formula  space group  functional  computed E_gap [eV]
HfPt3S6Se2  P3m1  HSE06+D3(BJ)  0.30
trigonal S₃Sn₂Te  P3̄m1  DFT (LDA)  0.35